DFT results

zinc-blende BP (space group F-43m) (+4.5% shear strain between [001] and [110]) was studied in AM05, where its E(ε) − E(0) equals 13.75 meV per atom and its τ_shear equals 8.457 GPa.

Within DFT (r2SCAN), monoclinic LaYMo2N6 (space group Pm) (-2.4% uniaxial strain along [001]) is found to have an E(ε) − E(0) of 3.162 meV per atom and a uniaxial normal stress (compression negative) of -2.591 GPa.

tetragonal MnGaGe (space group P4/nmm) (-2.4% uniaxial strain along [100]) was studied in r2SCAN+rVV10 (remark: doubtful), where its E(ε) − E(0) equals 2.325 meV per atom.

ZnGaAlS2O2 (space group C2) (+2% biaxial strain in the (001) plane, other dimensions held) was studied in DFT-PBEsol, where its E(ε) − E(0) equals 7.367 meV per atom and its ⟨σ∥⟩ (tension positive) equals 3.453 GPa.

tetragonal YRu2GeSi (space group I4mm) (+3% biaxial strain in the (001) plane, other dimensions held) was studied in DFT-PBEsol, where its E(ε) − E(0) equals 32.53 meV per atom and its ⟨σ∥⟩ (tension positive) equals 9.860 GPa.

Within DFT-PBEsol, wurtzite ZnTe (+1.5% biaxial strain in the (10-10) plane, other dimensions held) is found to have an E(ε) − E(0) of 4.494 meV per atom and a ⟨σ∥⟩ (tension positive) of 1.663 GPa.

trigonal ordered AlAs0.5Sb0.5 (space group P3m1) (+1% biaxial strain in the (0001) plane, other dimensions held) was studied in DFT-PBEsol, where its E(ε) − E(0) equals 2.316 meV per atom and its ⟨σ∥⟩ (tension positive) equals 1.422 GPa.

monoclinic Lu2BiAsO8 (space group C2) (+2.4% biaxial strain in the (001) plane, other dimensions held) was studied in DFT-PBEsol, where its E(ε) − E(0) equals 13.55 meV per atom and its ⟨σ∥⟩ (tension positive) equals 7.056 GPa.

Within r2SCANh, cubic TiS2 (space group Fd-3m) (+6.75% shear strain between [110] and [001]) is found to have an E(ε) − E(0) of 12.97 meV per atom and a τ_shear of 3.051 GPa.

Within DFT (LDA), C15 YbCo2 (+2% biaxial strain in the (001) plane) (remark: doubtful) is found to have an E(ε) − E(0) of 3.700 meV per atom and a ⟨σ∥⟩ (tension positive) of 2.371 GPa.

Within PET-OMAD-S (machine-learned potential), tetragonal YNi2Si2 (space group I4/mmm) (-1% biaxial strain in the (110) plane) is found to have an E(ε) − E(0) of 1.720 meV per atom and a ⟨σ∥⟩ (tension positive) of -1.988 GPa.

orthorhombic CdPbGeO4 (space group Pmc2_1) (+0.8% biaxial strain in the (100) plane) was studied in HSEsol+SOC, where its E(ε) − E(0) equals 0.857 meV per atom and its ⟨σ∥⟩ (tension positive) equals 1.257 GPa.

Within rSCAN, rhombohedral Bi2S3 (space group R-3c) (+0.8% uniaxial strain along [0001]) is found to have an E(ε) − E(0) of 0.152 meV per atom and a uniaxial normal stress (compression negative) of 0.238 GPa.

K2NiF4-type Ca2SiO4 (space group I4/mmm) (+1% biaxial strain in the (100) plane) was studied in MACE-MPA-0 (machine-learned potential), where its E(ε) − E(0) equals 2.081 meV per atom and its ⟨σ∥⟩ (tension positive) equals 2.985 GPa.

Within DFT (r2SCAN), orthorhombic ordered Cd0.75Zn0.25Se (space group Amm2) (+3.6% shear strain between [010] and [100]) is found to have an E(ε) − E(0) of 1.126 meV per atom and a τ_shear of 0.368 GPa.

Ga2AlN3 (space group P3m1) (+3% uniaxial strain along [0001], other dimensions held) was studied in vdW-DF3-opt1, where its E(ε) − E(0) equals 11.93 meV per atom and its uniaxial normal stress (compression negative) equals 11.36 GPa.

Within DFT-PBEsol, w-AlN (+2.25% shear strain between [0001] and [1-100]) is found to have an E(ε) − E(0) of 1.842 meV per atom and a τ_shear of 2.509 GPa.

trigonal Sn2PtS3Se3 (space group P3m1) (-1.2% uniaxial strain along [0001]) was studied in r2SCAN+D3(BJ), where its E(ε) − E(0) equals 0.271 meV per atom and its uniaxial normal stress (compression negative) equals -0.320 GPa.

Within PET-MAD-S 1.6 (machine-learned potential), trigonal GeSn6C (space group P3m1) (+1.2% biaxial strain in the (0001) plane) is found to have an E(ε) − E(0) of 1.962 meV per atom and a ⟨σ∥⟩ (tension positive) of 0.907 GPa.

tetragonal In2GaAlN4 (space group P-42m) (-2% biaxial strain in the (001) plane) was studied in DFT (r2SCAN), where its E(ε) − E(0) equals 7.360 meV per atom and its ⟨σ∥⟩ (tension positive) equals -4.473 GPa.

rhombohedral Mg2Cd3S3Se2 (space group R3m) (+3% biaxial strain in the (0001) plane) was studied in OFR2, where its E(ε) − E(0) equals 11.42 meV per atom and its ⟨σ∥⟩ (tension positive) equals 2.645 GPa.

tetragonal In4As2PSb (space group I-4) (+2% biaxial strain in the (001) plane, other dimensions held) was studied in DFT (r2SCAN), where its E(ε) − E(0) equals 8.583 meV per atom and its ⟨σ∥⟩ (tension positive) equals 2.220 GPa.

Within PET-OMAD-S (machine-learned potential), orthorhombic Cs2HgClBr3 (space group Immm) (-0.5% biaxial strain in the (100) plane) is found to have an E(ε) − E(0) of 0.203 meV per atom and a ⟨σ∥⟩ (tension positive) of -0.176 GPa.

Within DFT (r2SCAN), NaIn2GaI4 (space group P2/m) (-1.5% uniaxial strain along [001]) is found to have an E(ε) − E(0) of 0.375 meV per atom and a uniaxial normal stress (compression negative) of -0.204 GPa.